ErCu2As2 [P-3m1, trigonal] / GGA-PBEsol / density of states within about 0.2 eV of the Fermi energy: 1.481 states/eV per atom / spin polarisation of the electronic states near the Fermi level: -65.40 % / max. atomic spin moment ms: 2.602 μB